Simulation summary

With r2SCAN + T-matrix and Boltzmann transport, we obtain for Be substituting for Sn in rutile tin dioxide [No. 136] (off-centre Be configuration, q = -2, n_def = 1 × 10^20 cm^-3, phonon–electron scattering omitted, directional avg.) (remark: this method missed its lab check on dopants that give free carriers; the defect's scattering is probably a little low) a lattice thermal conductivity at 200 K of 38.5 W/(m K), a lattice thermal conductivity at 400 K of 21.9 W/(m K) and a lattice thermal conductivity at 600 K of 15.6 W/(m K).
With harmonic transition-state theory on optB88-vdW//rev-vdW-DF2, we obtain for the reaction Ru(chd)(CO)3* → Ru(chd)(CO)2* + CO* on Al-terminated RuAl(100) precovered with 1.2 chd per nm² (1.61 nm² cell, chd: 1,3-cyclohexadiene) (remark: the same calculation in rev-vdW-DF2 missed its lab check on clean surfaces' barriers; the saddle has no imaginary mode on a rigid slab; any barrier to entering the layer is left out; DFT didn't follow the whole path; may be too fast, as any rise to the separated fragments isn't counted) a log10 of the reaction probability per collision from the gas (300 °C, if the layer doesn't block it) of -2.0.
Calculations on Ir on Al's site in InAl3As4 [P-43m] (an ordered alloy) with r2SCAN with HSE06 band edges (remark: spin-orbit coupling matters here, and is left out; less sure for a partly filled d or f shell) yield a transition level above valence band (+1/0) of 0.77 eV, a transition level below conduction band (+1/0) of 1.38 eV, a transition level above valence band (0/-1) of 1.49 eV, a transition level below conduction band (0/-1) of 0.67 eV, a transition level above valence band (-1/-2) of 1.81 eV and a transition level below conduction band (-1/-2) of 0.34 eV.
Calculations on an O atom (bonded to C and Hf, and to Ru of the surface; one of 3 alike) of intact adsorbed Hf(OEt)4 on bare Ru(0001) (coverage 0.63 per nm²) with RPBE ΔSCF on r2SCAN+rVV10 geometries (remark: its lab check passed, but had no case like this) yield a core-level O 1s binding energy (from the Fermi level, calibrated to one measured line) of 530.98 eV.
With HSE06 ΔSCF on r2SCAN+rVV10 geometries, we obtain for an O atom (in C10H14IrO4; bonded to C and Ir; O-C 1.28 Å, O-Ir 2.04 Å) of the adsorbed product of the step O-H* + Ir(acac)3 → O-Ir(acac)2* + Hacac on hydroxylated alpha-phase Al2O3 (0001) with 15.3 × 10¹⁴ bridging OH groups per cm² (surface coverage 0.73 nm⁻²) (remark: not checked against measurements; the product may have lower forms) a core-level O 1s binding-energy shift (relative to O bonded to C and Ir in gaseous Ir(acac)3) of -1.66 eV.
Calculations on migration of Ti atoms through the bulk aluminum lattice with DFT (PBEsol) (remark: the same calculation in r2SCAN missed its lab check) yield an energy of the substitutional Ti above the most stable state of Ti there of 0.00 eV and an energy of the pair of substitutional Ti and a vacancy on Al sites above the most stable state of Ti there of 0.69 eV.
With rev-vdW-DF2, we obtain for CH3O on CO-precovered Ir(211) (9.1 CO/nm²) (supercell area of 1.09 nm²) a net Bader charge on the adsorbate of -0.33 e, a work function change on adsorption of -0.39 eV and a highest harmonic wavenumber of the adsorbate of 3083 cm-1.
With RPBE//r2SCAN+rVV10, we obtain for the reaction O-Zr(NMe2)3* + H2O → O-Zr(NMe2)2(OH)* + HNMe2 (co-reactant's ligand exchange; following O-H* + Zr(NMe2)4 → O-Zr(NMe2)3* + HNMe2; the grafted Zr is bonded to two O and one OH of the surface) on amorphous Ta2O5 surface with an OH density of 4.7 nm⁻² (1.27 nm² supercell) (remark: not checked against measurements; one patch of a glass that a learned potential made; the reference surface relaxed to a lower form; the starting fragment isn't quite the equation's) an adsorption energy before reaction (negative if bound) of -0.46 eV and a reaction energy (from the separated reactants to the separated products, at the best site found) of -1.01 eV.
Calculations on vanadium substituting for Ge in rutile germanium dioxide [No. 136] (total magnetization (μB): 1 for q = 0, 2 for q = -1) with DD-r2SCAN (remark: such barriers missed their lab check, and real ones can be far lower) yield a classical capture barrier from the configuration-coordinate curves (electron capture at charge 0) of 0.32 eV, a Marcus capture barrier (electron capture at charge 0) of 0.32 eV, a classical capture barrier from the configuration-coordinate curves (hole capture at charge -1) of 1.13 eV and a Marcus capture barrier (hole capture at charge -1) of 1.08 eV.
Calculations on SiMe3(NHSiMe3) adsorbed on bare TiN(111), ending in Ti (molecular adsorbate, areal density 0.68 nm⁻²) with r2SCAN+rVV10 (remark: this method missed its lab check; the slab's magnetism is unchecked; the slab's magnetism is probably much exaggerated; at best metastable, as a reacted form is lower in r2SCAN+rVV10) yield an adsorption energy (negative if bound) of -1.14 eV.
With r2SCAN molecular dynamics, we obtain for one impact of a neutral 25 eV Ar atom on H-terminated Si(111) with 7.8 H per nm² replaced by Cl (perpendicular incidence, path 1.72 Å from Cl lying 2.1 Å above the top and 1.72 Å from Si lying at the top itself, slab temperature 0 K, depths referenced to the highest host atom, positive downward) (remark: one trajectory, not a mean) a distance from the projectile to its nearest atom (at 32.9 fs) of 2.26 Å, a distance from the projectile to its nearest atom (at 40.5 fs) of 2.41 Å, a distance from the projectile to its nearest atom (at 79.9 fs) of 2.37 Å, a distance from the projectile to its nearest atom (at 196.3 fs) of 2.50 Å, a distance from the projectile to its nearest atom (at 361.3 fs) of 2.46 Å and a distance from the projectile to its nearest atom (at 529.3 fs) of 2.14 Å.
With PBEsol on HSE06 geometries, we obtain for Zn substituting for Si in 3C-silicon carbide (3C polytype, q = +1, S = 3/2, ~Td) (remark: such values missed their lab check; not corrected for spin contamination; values under 150 MHz may be the supercell's) a zero-field splitting D (spin-spin part only) of 0.00 MHz and a size of the zero-field splitting E (spin-spin part only) of 0.00 MHz.